Calculated properties

Compound & Symmetry & measured & Method & Result \\
\hline
La$_4$O$_4$(SO$_4$)S & C2 & - & HSE06 & computed E$_g$ (direct) 4.36 eV \\
Zr3Nb6Ga & P4mm & - & PBE & shear modulus 14 GPa; Young's modulus 40 GPa \\
(SOCl2)(PO2Cl3) & Cm & - & r²SCAN+D4 & computed E$_g$ (direct) 3.63 eV \\
CrNiAs & F-43m & - & r2SCAN & calculated density 7.02 g/cm^3; decomposition energy ΔE$_d$ (compound minus competing phases) 157 meV atom⁻¹; E$_{coh}$ 3.85 eV/atom; electronic DOS g(E$_F$) 0.67 per eV per atom \\
cubic Rb2KLuF6 & - & - & r2SCAN & magnetic moment per atom 0.00 μB per atom \\
orthorhombic AgMnBr4 & Fdd2, #43 & - & r²SCAN+U & ΔH$_f$ -0.75 eV/atom \\
Si$_2$H(OH) & Cm & Si2H(OH) (phase not stated): density 1.32 g/cm³ (293 K) & PBE & calculated density 1.43 g/cm^3; decomposition energy ΔE$_d$ (compound minus competing phases) 273 meV atom⁻¹; E$_{coh}$ 3.92 eV/atom \\
chloryl fluoride & P1 & - & r²SCAN+rVV10 & calculated density 2.23 g/cm^3; decomposition energy ΔE$_d$ (compound minus competing phases) 12 meV atom⁻¹; E$_{coh}$ 2.27 eV/atom \\